Task: estimate the rev-vdW-DF2 result for an ordered monolayer of the thiol C6HF5S (R-SH → RS* + ½ H2, R = pentafluorophenyl) on bare NiAl(110) (2.89 molecules per nm², 1 per cell) (remark: this kind of calculation missed its lab check; such changes were mostly too negative).
Answer: change in work function on coating 0.07 eV

Task: estimate the optB88-vdW on rev-vdW-DF2 geometries result for an ordered monolayer of the alkene C6H12 (C-H* + R-CH=CH2 → C-CH2CH2R*, R = butyl) on diamond(111) with each outermost C atom bearing one H (3.65 molecules per square nanometre, with 1 in the computational cell) (remark: this kind of calculation missed its lab check; such changes were mostly too negative).
Answer: change in work function on coating (the step in the vacuum level, with no band bending) -0.28 eV

Q: What does BEEF-vdW on rev-vdW-DF2 geometries give for an ordered monolayer of the sulfonic acid C18H38O3S (R-SO3H → RSO3* + H*, R = octadecyl, H* on a surface anion) on bare (10$\bar{1}$0)-oriented GaN surface (3.04 molecules per square nanometre, with 1 in the computational cell) (remark: this kind of calculation missed its lab check; such changes were mostly too negative)?
A: The change in work function on coating (the step in the vacuum level, with no band bending) is -0.34 eV.

Task: estimate the r2SCAN+rVV10 on rev-vdW-DF2 geometries result for an ordered monolayer of the carboxylic acid C12H25NO2 (R-COOH → RCOO* + H*, R = 11-aminoundecyl, H* on a surface anion) on rutile TiO$_2$, clean (110) surface (2.61 molecules per square nanometre, with 1 in the computational cell) (remark: this kind of calculation missed its lab check; sensitive to the slab's thickness; such changes were mostly too negative).
Answer: change in work function on coating (the step in the vacuum level, with no band bending) -2.03 eV

Task: estimate the r2SCAN+rVV10 on rev-vdW-DF2 geometries result for an ordered monolayer of the phosphonic acid C6H7O3P (R-PO(OH)2 → RPO3H* + ½ H2, R = phenyl) on bare Pt(111) (3.75 molecules per nm², 1 per cell) (remark: this kind of calculation missed its lab check; such changes were mostly too negative).
Answer: change in work function on coating -1.93 eV

Task: estimate the rev-vdW-DF2 result for an ordered monolayer of the carboxylic acid C13H26O2 (R-COOH → RCOO* + ½ H2, R = dodecyl) on bare Ru(10-10) (3.49 molecules per nm², 2 per cell) (remark: this kind of calculation missed its lab check; such changes were mostly too negative).
Answer: change in work function on coating -1.23 eV

Q: What does r2SCAN+rVV10 on rev-vdW-DF2 geometries give for an ordered monolayer of the phosphonic acid C12H11O3P (R-PO(OH)2 → RPO3H* + ½ H2, R = biphenyl-4-yl) on bare (110)-oriented RuAl surface (3.99 molecules per square nanometre, with 2 in the computational cell) (remark: this kind of calculation missed its lab check; r2SCAN+rVV10's magnetism here may be an artefact; such changes were mostly too negative)?
A: The change in work function on coating is -2.28 eV.

Q: What does rev-vdW-DF2 give for an ordered monolayer of the alcohol C4H10O (R-OH → RO* + ½ H2, R = butyl) on bare Au(111) (3.92 molecules per nm², 2 per cell) (remark: this kind of calculation missed its lab check; such changes were mostly too negative; without the herringbone reconstruction)?
A: The change in work function on coating is -1.02 eV.

Task: estimate the optB88-vdW on rev-vdW-DF2 geometries result for an ordered monolayer of the amine C12H27N (R-NH2 → RNH2*, R = dodecyl) on bare (10$\bar{1}$0)-oriented AlN surface (3.24 molecules per square nanometre, with 1 in the computational cell) (remark: this kind of calculation missed its lab check; such changes were mostly too negative; protons moved, so the layer isn't quite the equation's product).
Answer: change in work function on coating (the step in the vacuum level, with no band bending) -0.37 eV

Task: estimate the r2SCAN+rVV10 on rev-vdW-DF2 geometries result for an ordered monolayer of the thiol C11H25NS (R-SH → RS* + ½ H2, R = 11-aminoundecyl) on bare (111)-oriented rhodium surface (4.02 molecules per square nanometre, with 1 in the computational cell) (remark: this kind of calculation missed its lab check; such changes were mostly too negative).
Answer: change in work function on coating -2.51 eV

Task: estimate the r2SCAN+rVV10 on rev-vdW-DF2 geometries result for an ordered monolayer of the phosphonic acid C12H27O3P (R-PO(OH)2 → RPO3H* + ½ H2, R = dodecyl) on bare (100)-oriented ZrN surface (3.82 molecules per square nanometre, with 2 in the computational cell) (remark: this kind of calculation missed its lab check; such changes were mostly too negative).
Answer: change in work function on coating 0.37 eV

Task: estimate the rev-vdW-DF2 result for an ordered monolayer of the thiol C6H6S (R-SH → RS* + ½ H2, R = phenyl) on bare (100)-oriented TiC surface (4.29 molecules per square nanometre, with 2 in the computational cell) (remark: this kind of calculation missed its lab check; such changes were mostly too negative).
Answer: change in work function on coating -0.78 eV